Calculated properties

Within DFT-PBE, the (100) face of ZrNiGe₂ (zirconium nickel germanide) (space group Pmn2₁, #31) (5.9 Å film) is found to have an electron work function of 4.2 eV.

Within PW91, the IrPtGeSi (100) surface (space group Pmn2₁, #31) (3.6 Å film) is found to have an electron work function of 4.7 eV.